Computed values

Crystal  Symmetry  System  Method  Remark  Result  lab value
Sn2PbSSe2  P-3m1  -  PET-OMat-S (machine-learned potential)  -  cell volume per atom 27.5 Å^3/atom  -
CaMgRb2F6  Fm-3m  -  LAK  doubtful: the cell and its end members may not have kept one structure  ΔE_mix vs. Pm-3m MgRbF3 and Pm-3m CaRbF3 -18.79 meV per atom  -
CSi7 (11-20)  P3m1  3.6 Å slab  WC  -  EA 4.31 eV  -
GeCr2SiTe6  R3  neutral Te self-interstitial (Te_i), supercell of 30 atoms  rVV10  -  total spin moment per cell 18 μB; largest single-site spin moment (m_max) 2.959 μB  -
Mg2CdCl6  P-31m  -  r2SCAN+rVV10  -  E_f -1.93 eV atom⁻¹  -
NbTa3  Fm-3m  -  PBE  -  cell volume per atom 18.2 Å^3/atom  -
wurtzite MgO (10-10)  P6_3mc  14.3 Å slab  HSE06@PBE  -  ionization potential 6.73 eV  MgO (Fm-3m): ionisation energy 6.7 eV (MIES)
Cd2SnO4  Fd-3m  neutral Sn vacancy, 28-atom cell, from the pure elements  PBE  doubtful: it includes the strain energy of another functional's geometry  defect formation enthalpy ΔH_f 9.05 eV  -
Mo2WNbS8  Pmm2  neutral Mo monovacancy (V_Mo) (site 1 of 2), supercell of 24 atoms  rev-vdW-DF2  -  electronic DOS in a window of about ±0.4 eV centered on the Fermi energy 0.599 states/eV per atom  -
AlBP2  P-4m2  -  SevenNet-l3i5+D3(BJ) (machine-learned potential)  -  cell volume per atom 14.5 Å^3/atom  -
zinc blende SnGe (110)  -  hydrogen-terminated film, 8.8 Å thick  PBE  -  E_surf with the bulk solid and H2 molecules as reference states 0.422 J/m^2  -
LaCo2As2  I4/mmm  -  rSCAN  -  calculated energy band gap 0.00 eV  -